First-principles data

Within LAK, a neutral Al-on-Ru antisite (next to 8 Al, 3 Cu and 3 Ru) in RuCuAl2 in Cmmm (32-atom cell) is found to have a density of states within about 0.4 eV of the Fermi energy of 0.274 states/eV per atom.
Within PBE, Rb substituting for Sr in BaSrSbVO6 in F-43m (1 in 4) (remark: doubtful) is found to have a density of states within about 0.4 eV of the Fermi energy of 0.387 states/eV per atom and a spin polarisation of the electronic states near the Fermi level of 96.86 %.
Within r²SCAN, TiTa3C3 in R3m is found to have a density of states within about 0.4 eV of the Fermi energy of 0.387 states/eV per atom.
As substituting for Te (next to 3 Sn) in ZrSn3Te8 in R-3m (12.5% As) was studied in PBE, where its density of states within about 0.4 eV of the Fermi energy equals 0.649 states/eV per atom.